Computed values

With DFT (PBEsol), we obtain for cubic CoGa (space group Pm-3m) (at the lattice parameters of CoFe) an avg. NN distance rNN of 2.367 Å and an average distance from the Ga site to its 8 nearest neighbors of 2.367 Å.
With DFT (PBE), we obtain for monoclinic PbGe3Si2N8 (space group Pm) (-3.6% axial strain along [010] at fixed cross-section) an avg. NN distance rNN of 1.804 Å, a minimum first-shell coordination distance d_min of Pb of 2.087 Å and a maximum first-shell bond length around lead of 2.167 Å.